| crystal | symmetry | functional | result |
|---|---|---|---|
| monoclinic Na2PtH2F8 | C2/m, no. 12 | HSE | calculated least direct gap 4.77 eV; calculated band gap with spin-orbit coupling 4.58 eV; calculated least direct gap with spin-orbit coupling 4.58 eV |
| Ag2CuPdF6 | P21/c | r²SCAN | electron mass (along b) 1.9 m_e; electron mass (along a) 7.5 m_e |